Computed values

We ran MACE-MPA-0 (machine-learned potential) on Ta2Nb2Au (C2/m) and found that its bulk elastic modulus is 177 GPa.

When MgTlBiCl$_{6}$ (P312) is calculated with rVV10+SOC (remark: doubtful: it relaxed to a cell whose proportions differ from the given one's by over 8%), the bulk elastic modulus is 21 GPa.

We ran PET-OMat-S+D3(BJ) (machine-learned potential) on KLi$_{2}$Sb (R3m) and found that its bulk elastic modulus is 19 GPa.

When AgGa$_{4}$AlTe$_{8}$ (P-42m) is calculated with DFT (LDA), the bulk elastic modulus is 38 GPa.

We ran DFT-PBEsol on AuAlS2 (R-3m) and found that its bulk elastic modulus is 86 GPa.

When Y$_{2}$LaNi (P4mm) is calculated with DFT-PBEsol, the bulk elastic modulus is 49 GPa.

When MoAuZn (P4mm) is calculated with DFT-PBEsol, the bulk elastic modulus is 181 GPa.

When MnCo$_{5}$P (P4/mmm) is calculated with DFT-PBEsol, the bulk elastic modulus is 257 GPa.